First-principles data

Task: estimate the LAK on r2SCAN geometries result for an O atom (bonded to 2 In and 1 Ga at 1.81 to 2.18 Å) in amorphous InGaZnO₄ quenched at 270 K/ps (quenched sample no. 8, free of defects) (remark: such values missed their lab check; a learned potential made the glass).
Answer: quadrupole coupling C_Q of ¹⁷O 4.51 MHz